SnTiSe4 (P3m1, #156), (0001) biaxial strain, ε_∥ = +2%, ε_⊥ = 0 by PBE+D3(BJ) → computed band gap 0.00 eV
NiCo3C2 (Pm, #6), +2.4% (001) biaxial strain by SevenNet-0 (machine-learned potential) → energy relative to the unstrained cell 7.083 meV/atom, mean in-plane stress, positive in tension 5.025 GPa
Pt4GeV (P-6m2, #187), +1.2% (0001) biaxial strain by MACE-MPA-0 (machine-learned potential) → volume 15.6 Å³/atom
lanthanum yttrium oxide (LaYO3) (P3m1, #156), -3.6% (11-20) biaxial strain by PBE → lowest optical phonon at the zone centre (negative if imaginary) 121.0 cm⁻¹, mean electronic relative permittivity 4.685, long-wavelength refractive index (mean over directions) 2.164
wurtzite ZnSe (P63mc) by PBE → computed band gap 1.20 eV [expt.: band gap 2.83 eV (wurtzite)]
HfSnTe4 (P3m1) by LDA → density of states within about 0.2 eV of the Fermi level 0.399 states/eV per atom
cesium silver indium chloride double perovskite (Fm-3m, #225) by PBE+D3 → computed smallest direct gap 1.115 eV
ordered PbS0.2Te0.8 (C2/m, #12) by PBEsol → mean distance from the Pb site to its 4 nearest neighbours 3.140 Å
copper(III) oxide (Cu2O3) (Pn-3m, #224) by LDA → density of states within about 0.2 eV of the Fermi level 0.817 states/eV per atom
ScLaSi2O7 (C2, #5) by PBE → formation energy -3.19 eV/atom
YPd3N2I2 (Cc), -3% biaxial strain in the (001) plane by PBE → volume 22.3 Å³/atom
CuTe, sheet by PBEsol → lowest optical phonon at the zone centre (negative if imaginary) 61.70 cm⁻¹